compound  case  theory  remark  energy relative to its polar form at -2 V/nm [meV per 10-atom cell]  energy relative to its polar form at -1 V/nm [meV per 10-atom cell]  energy relative to its polar form at -0.4 V/nm [meV per 10-atom cell]  energy relative to its polar form at 0 V/nm [meV per 10-atom cell]  energy relative to its polar form at 0.4 V/nm [meV per 10-atom cell]  energy relative to its polar form at 1 V/nm [meV per 10-atom cell]
CuInP2S6-type monolayer of CuInP2Se6 at the transition state of uniform reversal with its dipole like the polar form's  the polar form is taken with its dipole pointing up, in an applied vertical field D/ε0, positive upward, atoms held fixed  LDA  not checked against measurements  46.15  50.54  53.23  55.05  56.89  59.68